Compound	System	Functional	Density of states within about 0.2 eV of the Fermi energy [states/eV per atom]
gallium aluminum germanide GaAlGe	thin (110)-oriented layer, about 11 Å thick, orientation given in the ordered crystal's axes, with cadmium in place of the outermost aluminum	r2SCAN meta-GGA	0.336